First-principles data

* tetragonal Mo5Si3 in I4/mcm, spin-orbit: if heavy: linear response in r2SCAN electron-phonon mass enhancement parameter λ 0.48
* HfO2 in Pbcn, start: r²SCAN, carriers: holes: G₀W₀@r2SCAN minimum directional hole effective mass (G₀W₀) 2.34 mₑ, hole mass mh at the G_0W_0 level (max. over directions) 3.96 mₑ, assured hole density-of-states effective mass (G0W0) 5.95 mₑ, G0W0 Fermi surface complexity factor for holes 4.3, assured hole Fermi-surface complexity factor Nv*K* at the G₀W₀ level 3.6